Compound	System	Theory	Remark	Bond length d(C-H) [Å]	Δz above the uppermost heavy atom of the adsorbate-free surface [Å]
hydroxyl-covered monoclinic HfO2(-111) with OH densities of 2.3 nm⁻² (terminal) and 2.3 nm⁻² (bridging)	C atom (bonded to 3 H and O; C-O 1.43 Å; one of 3 alike) of intact adsorbed Ti(OMe)4, at a coverage of 0.76/nm²	r2SCAN+rVV10	a bond of the surface opens	1.09	1.5